| Compound | Case | Method | Remark | Result |
|---|---|---|---|---|
| reaction Cu(dmap)2* → Cu(dmap)* + dmap* on Al/Cu-terminated η2-CuAl(001) (axes b < c < a) | dmap: 1-dimethylamino-2-propoxide | harmonic transition-state theory on optB88-vdW//rev-vdW-DF2 | the same calculation in rev-vdW-DF2 missed its lab check on barriers; the saddle has no imaginary mode on a rigid slab; it probably has a faster way to split | log10 of the forward rate coefficient in s⁻¹ at 200 °C 8.0; log10 of the forward rate coefficient in s⁻¹ at 300 °C 9.1; log10 of the forward rate coefficient in s⁻¹ at 400 °C 9.9; log10 of the reverse reaction rate per site in s⁻¹ at unit coverages and 300 °C 2.7; log10 of the reactive uptake coefficient per gas-surface collision at T = 300 °C 0.0 |
| interstitial O near the interface of HfO2 on Si(001) | 0.9 Å into the Si from interface 2, the lower (001) face of Si against HfO2, bonded to 2 Si at charge 0, bonded to 2 Si at charge -2, Fermi level at the VBM of Si, against O2 molecules | HSE | one site in one model; its rebonding leaves an atom further out short of a bond; not checked against measurements | defect formation energy in charge state -1 0.04 eV |
| C vacancy near the interface of SiO2 on the polar faces of 4H-SiC (model 3) | z = 0.7 Å on the 4H-SiC side of interface 2 (C-face (000-1) 4H-SiC against SiO2), bonded to 4 Si atoms | r²SCAN | one site in one model; shallow levels aren't counted; the defect moves or rebonds away from this site; includes a wider rearrangement of the stack | trap charge state in equilibrium with EF at Ev of 4H-SiC 2 e; equilibrium charge state at EF = EC in 4H-SiC 0.00 e |
| gas-phase ligand-exchange reaction HfCl4 + BBr3 → HfBrCl3 + BBr2Cl | - | ωB97M-V//ωB97X-D3(BJ) | not checked against measurements | singlet TS enthalpy at 298 K with respect to the isolated reactants (step 2 of 2) -2.4 kJ/mol |